First-principles data

SevenNet-0 (machine-learned potential) predicts that Mo_W× (site 1 of 2) in ordered W₀.₅Mo₀.₅SeTe (P3m1) (36-atom cell, from the pure elements) (remark: doubtful: it includes the strain energy of another functional's geometry) has a formation energy of -0.41 eV.
DFT (PBEsol) gives a (11-20)-oriented surface of Tl₃Br₂I (P-6m2) (9.1 Å film) a surface energy of 0.13 J/m2.
DFT (PBEsol) predicts that Cs₂PO₃F (Pnma) has a computed band gap of 4.60 eV.
DFT (PBE) gives the (110) surface of Ni3Al4 (C2/m) (7.2 Å film) (remark: doubtful: it includes the strain energy of another functional's geometry) a surface energy of 1.49 J/m2.
DFT (PBE) gives a (110) surface slab of InAs (about 13 Å thick, with N for the outermost As) a work function of 4.55 eV.
DFT (PBE) predicts that Si_Ni× in LaNiSi (I4₁md) (30-atom cell, from the pure elements) has a formation energy of -0.31 eV.
DFT (PBE) predicts that P substituting for N in MoN (P3m1) (1 in 18) has a lattice constant a of 2.903 Å, a lattice constant c of 2.869 Å, a mean distance from the doped site to its 6 nearest neighbours of 2.335 Å and a change in volume per atom of 2.710 %.
DFT (PBEsol) gives a (110)-oriented surface of L10 FePt (9.5 Å film) a density of states within about 0.2 eV of the Fermi level of 0.906 states/eV per atom and a largest spin moment on one atom of 3.098 μB.
DFT (PBEsol) predicts that AsTaO4 (Pc) has a mean distance from As to its 3 nearest neighbours of 1.842 Å.
PBE+D3 gives a neutral H interstitial in CsHgF3 (P4/mmm) (under +2% of biaxial strain in the (001) plane, 30-atom cell) a net spin moment of the cell of 1 μB and a largest spin moment on one atom of 0.893 μB.
WC predicts that a (010)-oriented surface of TiSi (Cmmm) (12.3 Å film) has a density of states within about 0.2 eV of the Fermi level of 0.682 states/eV per atom.
HSE06 hybrid DFT predicts that the (110) surface of chalcopyrite CdSnAs2 (I-42d) (8.6 Å film) has a computed band gap of 1.19 eV. When bulk CdSnAs2 (chalcopyrite, I-42d) is measured, the band gap is 0.26 eV (298 K).
DFT-LDA gives Va_S× (next to 3 Mo) in MoVS₂Se₂ (P3m1) (24-atom cell) a density of states within about 0.4 eV of the Fermi level of 0.503 states/eV per atom, a spin polarisation near the Fermi level of -0.42 %, a net spin moment of the cell of 0.128 μB and a largest spin moment on one atom of 0.033 μB.
DFT (PBEsol) predicts that a (010)-oriented surface of Ta₂O₅ (Pmmn) (19.7 Å film) has an ionization potential of 5.66 eV.
DFT (PBE) gives TiPtSiGe (Pmn2₁) a volume of 16.1 Å³/atom.
DFT (PBEsol) gives Va_Ga× in a sheet of ordered In₀.₅Ga₀.₅Se (48-atom cell) a work function of 5.47 eV.